First-principles data

Calculations on the ligand transfer F* + SiCl4 → Cl* + SiFCl3, which hands Cl to a top Si atom (originally bonded to 3 O and 1 F) on non-crystalline SiO2 with 4.1 F atoms per square nanometre (1.45 nm² cell) with ωB97M-V//r²SCAN+rVV10 with a CCSD(T) cluster correction (remark: r2SCAN+rVV10 missed its lab check on barriers; one patch of a glass that a learned potential made) yield an Ea from the adsorbed state of 2.36 eV, a TS energy relative to separated reactants of 1.81 eV, an activation energy of the reverse reaction, measured from the adsorbed products of 1.98 eV and a maximum energy climb along the path through desorption, from any state to a later one of 2.36 eV.
With ωB97M-V/SMD//B3LYP-D4 with no outer waters, we obtain for [Bi(NH3)3(H2O)3]³⁺(aq) (roughly octahedral, singlet) a q_IAO(Bi) of 1.74 e, a mean IAO charge per ammine ligand of 0.31 e, a ⟨q_IAO⟩ of the H₂O ligands of 0.11 e and a q_IAO(most positive H) of 0.433 e.
Calculations on a 2-atom Ir cluster on the bare RuO2(110) surface (unreacted with the surface) with RPBE (remark: the same calculation in r2SCAN+rVV10 missed its lab check; rests on an intact structure that is metastable against reacting with the surface; the slab's magnetism may be an artefact) yield an energy of the heaped or upright form less the flat-lying form of 1.44 eV.
Calculations on a Zn atom (bonded to 5 O; 2.68 Å from the defect) at interstitial H (charge +1; as a hydroxyl; nearest metals Zn at 2.4 Å, Ga at 2.5 Å, Zn at 2.7 Å, Zn at 2.7 Å and Zn at 2.7 Å) in amorphous In-Ga-Zn oxide (In:Ga:Zn = 1:1:4) with r2SCAN (remark: such values missed their lab check; a learned potential made the glass; includes a lasting rearrangement of the glass) yield a C_Q(⁶⁷Zn) of -18.6 MHz and a quadrupolar asymmetry parameter ηQ of 0.43.
With PBE0-D3(BJ), we obtain for the gas-phase reaction AsH2(SiH3) → AsH + SiH4 (remark: not checked against measurements) a ΔH_rxn at 298 K of 188.3 kJ/mol and an entropy change of the reaction at 298 K and 1 bar of 119 J/(mol K).
Calculations on La substituting for Hf in a stack of orthorhombic Hf0.5Zr0.5O2 sandwiched between TiN(111) electrodes (7.7 Å from the electrode's outer plane at interface 2, in the orthorhombic Hf0.5Zr0.5O2, at a site bonded to 7 O, 6.3×10¹³ per cm²) with LAK (remark: one site in one model) yield a ΔN_Bader of the electrode due to the defect (positive for electrons gained) of 0.08 and a net atomic charge of La from Bader analysis of 2.18 e.
With LAK on r²SCAN geometries, we obtain for an In atom (neighbours O at 2.05, 2.16, 2.18, 2.27 and 2.32 Å; H at 2.02 Å; nearest metal Ga at 3.06 Å; 2.02 Å from the defect) at interstitial H (charge 0; as H on metal; nearest metals In at 2.0 Å, Ga at 2.1 Å, Ga at 2.7 Å, Ga at 2.7 Å and In at 2.8 Å) in a-InGaZnO4 (cooling rate 3 K/ps) (remark: a learned potential made the glass; the structure isn't a minimum in HSE06; the isotropic part lacks core polarization; this form is never the stable one in HSE06) an isotropic hyperfine interaction with the indium-115 nucleus of -197 MHz, an A_min(¹¹⁵In) (hyperfine principal value of smallest magnitude) of -165 MHz, a ¹¹⁵In HFCC (intermediate-magnitude principal component) of -210 MHz and a strongest principal hyperfine coupling to the indium-115 nucleus of -214 MHz.
With scalar-relativistic MP2, we obtain for a two-atom system of uncharged Ge and Pd in free space (lowest electronic state found, classical scattering by the repulsive part of the potential, by centre-of-mass energy) (remark: not checked against measurements) a diffusion cross section at 100 eV of 4.34 Å² and a diffusion cross section at 300 eV of 2.83 Å².
Calculations on the etch reaction ScF3(s) + 2 HCl(g) → ScFCl2(g) + 2 HF(g) of bulk ScF3 crystal (Pm-3m) with RPBE//r²SCAN+rVV10 (remark: only r2SCAN+rVV10 has a lab check's verdict) yield an overall reaction energy per removed atom of 2.79 eV.
With r2SCAN, we obtain for an As interstitial defect in monoclinic HfO2 a Bader charge of the As atom in charge state +5 of 2.76 e, a Bader charge of the As atom in charge state +3 of 1.85 e, a Bader charge of the As atom in charge state +1 of 0.67 e, a Bader charge of the As atom in charge state -1 of -0.33 e and a Bader charge of the As atom in charge state -3 of -1.22 e.
Calculations on atomic C on the Si-terminated MoSi2(112) surface (tetragonal phase) with r²SCAN+rVV10//rev-vdW-DF2 (remark: the same calculation in rev-vdW-DF2 missed its lab check; the surface itself rearranges) yield a formation energy (reference species: CH4(g), H2(g)) of 2.50 eV.
Calculations on a K interstitial defect in zinc-blende SiGe (an ordered alloy, in the lowest form on its migration path) with PBEsol (remark: a rival form or path lies close; not checked against measurements) yield a relaxation volume at charge +1, Fermi level at the top of the valence band of 28.3 Å^3 and a relaxation volume for q = +1, EF at the CBM of 25.2 Å^3.
With harmonic transition-state theory on r²SCAN+rVV10//rev-vdW-DF2, we obtain for *SiI3OCH3 → *CH3O + *SiI3 on the Si-terminated (10-12) facet of TaSi2 (remark: the same calculation in rev-vdW-DF2 missed its lab check on barriers; the path may rise further; only an estimate, as no saddle converged; further bonds break past the saddle) a log10 of the forward rate constant in s⁻¹ at 200 °C of 7.7, a log10 of the forward rate constant in s⁻¹ at 300 °C of 8.4, a log10 of the forward rate constant in s⁻¹ at 400 °C of 9.0, a log10 of the reverse rate constant in s⁻¹ at 300 °C, per site at unit coverages of -2.8 and a log10 of the reaction probability per gas-surface collision at 300 °C of -4.0.
With r²SCAN+rVV10//rev-vdW-DF2, we obtain for the reaction Mo(N(CH3)2)* + H* → Mo* + HN(CH3)2* on Si-terminated Mo3Si(110) (remark: the same calculation in rev-vdW-DF2 missed its lab check; the saddle is only one stage's, and another may be higher; DFT didn't follow the whole path) an activation energy relative to the separately adsorbed reactants of 1.56 eV.
With r2SCAN, we obtain for aluminum on Co sites in the CoAl(110) / Si-terminated 3C-SiC(111) coincidence interface (most stable site, one antisite atom per 0.90 nm², matched at 8:11 surface cells, rotated by 12.4°, SiC strained by 3.1% and -3.3%) (remark: an idealized interface, with no sites tried inside the SiC; the host has moments that may be an artifact; may not be fully relaxed; the interface was relaxed in a higher electronic state) a nearest-neighbor Al-Al separation around the Al antisite of 2.54 Å, a smallest Al-Co interatomic spacing involving the antisite atom of 2.56 Å, a smallest Al-Si interatomic spacing involving the antisite atom of 2.58 Å, a smallest Al-C interatomic spacing involving the antisite atom of 2.63 Å, a QTAIM charge of the Al antisite atom of 1.18 e and a Voronoi volume at the Al antisite site of 13.5 Å^3.
With optB88-vdW//rev-vdW-DF2, we obtain for cyclo[C(CHCH)CHCHCHCH](ads) + O(ads) → cyclo[C(CCH)CHCHCHCH](ads) + OH(ads) on Mo(110) (remark: not checked against measurements) a reaction energy for separately adsorbed reactants and products of 0.76 eV.
With PBEsol, we obtain for wurtzite AlN with Be on 16.7% of the cation sites and Ge on 16.7% of the cation sites (stress-free, one quasi-random Al32Be8Ge8N48 cell, single domain) (remark: not checked against measurements) an elastic modulus C11 of 368 GPa, an elastic modulus C12 of 124 GPa, an elastic modulus C13 of 98 GPa, an elastic modulus C33 of 362 GPa and an elastic modulus C44 of 108 GPa.
With ωB97M(2)//PBE0-D3(BJ), we obtain for the gas-phase reaction Hf(OMe)4(PMe3) → Hf(OMe)4 + PMe3 (remark: not checked against measurements) a DH_298 (bond dissociation enthalpy) of 49.3 kJ/mol.
Calculations on t-phase ZrO2 (P42/nmc) with 6.25% Al (cation-site basis) and 1.56% compensating O vacancies (O-site basis) (stress-free, one quasi-random Zr30Al2O63 cell) with HSE06 (remark: not checked against measurements) yield a calculated Eg (counting any defect levels) of 5.46 eV.
Calculations on the recoil ejection of NH from the surface of F- and NH-containing amorphous Si3N4 after atomic rearrangement (kick along the outward normal to the group NH as a whole, which has 2 N-Si bonds to the surface and whose N lies 0.68 Å below the highest atom, 1.16 nm² cell at 0 K) with r²SCAN molecular dynamics (remark: not checked against measurements; a learned potential made the glass) yield an outward E_kin of NH after escape (estimate for 8.585 eV recoil) of 0.04 eV, an outward E_kin of NH after escape (estimate for 9.057 eV recoil) of 0.99 eV and an outward E_kin of NH after escape (estimate for 9.901 eV recoil) of 2.18 eV.
Calculations on the second transition state in the aqueous cleavage of the Si-N bond of Si(NH2)3-N(SiH3)2 (a cluster model of silicon nitride) by water (3 further explicit waters, in pure water, associative path; at this point: H transfer) with B3LYP-D4/C-PCM yield a Si–N distance to the leaving group of 1.990 Å and an absolute value of the imaginary frequency of 278 cm-1.
With CCSD(T)//ωB97X-D3(BJ), we obtain for gaseous HCHO (name: formaldehyde) an ionisation energy (vertical) of 10.94 eV and an adiabatic ionization energy of 10.85 eV.
Calculations on the reaction SiH3(NiPr2) → SiH2(NiPr2)* + H* (SiH3(NiPr2) = (diisopropylamino)silane) at a full inhibitor layer of butanethiol (bound by BuSH → C4H9S* + ½ H2; 5.7 per nm²) on bare Ru(0001) (1.57 nm² cell) with optB88-vdW//r²SCAN+rVV10 (remark: not checked against measurements; from a constrained structure, not a true saddle) yield a TS energy relative to separated reactants of 4.71 eV and an activation barrier relative to the adsorbed state of 5.23 eV.
With CCSD(T)//ωB97X-D3(BJ), we obtain for the gas-phase dissociative ionization e⁻ + GeH(NH2)2 → GeH(NH2) + NH2⁺ + 2 e⁻ (remark: not checked against measurements) a 0 K thermochemical limit for the reaction of 12.95 eV.
With CCSD(T)//ωB97X-D3(BJ), we obtain for H⁺ fragment ion production via e⁻ + HfH2 → HfH + H⁺ + 2e⁻ in the gas phase (remark: not checked against measurements) a 0 K thermochemical limit for the reaction of 16.44 eV.
With LDA, we obtain for Al0.75Sc0.25N:P (wurtzite, 4.17% of anion sites substituted) (stress-free, one quasi-random Al36Sc12P2N46 cell, single domain) (remark: not checked against measurements) a piezoelectric tensor component e33 of 2.24 C/m2, a piezoelectric tensor component e31 of -0.70 C/m2, a piezoelectric tensor component e15 of -0.27 C/m2 and a substrate-clamped piezoelectric coefficient (e31,f) of -1.83 C/m2.
With rev-vdW-DF2, we obtain for the band of the Si-N stretch of NH2 bonded to Si (mixed with the motion of the slab's own bonds; 3 modes per cell) at the reacting site before the step N-H* + MoO2Cl2 → N-MoO2Cl* + HCl on (2×1)-reconstructed Si(100) surface with each dimer capped by one NH2 and one H and all NH2 on the same side of the row (1.2 nm² cell) an intensity-weighted band center in the harmonic approximation of 784 cm-1.
Calculations on vacant O site near the boundary between non-crystalline Al2O3 and non-crystalline InGaZn4O7 (6.7 Å into the amorphous InGaZn4O7 from interface 2, at a site bonded to 1 Ga + 1 In + 1 Zn, Fermi level at the VBM of amorphous InGaZn4O7, against O2 molecules) with HSE06 (remark: one site in one model; not checked against measurements) yield an E^f (q = +1) of 2.23 eV and an E^f (q = 0) of 3.79 eV.
With PBEsol on r²SCAN+rVV10 geometries, we obtain for LaGaO3 perovskite (stress-free, space group Pnma, pseudocubic axes a ≤ b ≤ c) (remark: not checked against measurements) a mean La Born charge Z* parallel to a of 4.14 e, a mean lanthanum dynamical effective charge along the b axis of 4.41 e, a Born effective charge along c averaged over all La ions of 4.41 e, a mean Ga Born charge Z* parallel to a of 3.36 e, a mean gallium dynamical effective charge along the b axis of 3.33 e and a Born effective charge along c averaged over all Ga ions of 3.33 e.
With r²SCAN+rVV10, we obtain for SiMe3(OMe) adsorbed on bare β-Mo2N(001) (coverage 0.69 per nm², intact) (remark: the surface is metastable, as it has a lower form) a shortest bond from adsorbate O to surface Mo of 2.30 Å, a largest Δr(Si–O) upon adsorption of 0.048 Å, a largest Δr(C–O) upon adsorption of 0.028 Å and a largest Δr(C–H) upon adsorption of 0.016 Å.
With ωB97X-D3(BJ), we obtain for the formation of WCl4 and CH3Cl from WCl5 and CH3 via gas-phase abstraction a q_W (Hirshfeld, product 1) of 0.48 e, a C-Cl bond length in the second product (bond formed by the reaction) of 1.77 Å, a C–Cl Mayer bond order in the second product (new bond) of 0.97 and a C Hirshfeld charge (product 2) of -0.08 e.
With HSE06-D3//r²SCAN+rVV10, we obtain for PCl3 adsorbate on a bare α-Al2O3(0001) slab (coverage 0.73 per nm², reacted: split into P (on O) and 3 × Cl (on Al), 3 P-Cl bonds opened) (remark: not checked against measurements; other products may be lower) an energy change on reactive adsorption of the gas-phase molecule (negative if exothermic) of -4.93 eV.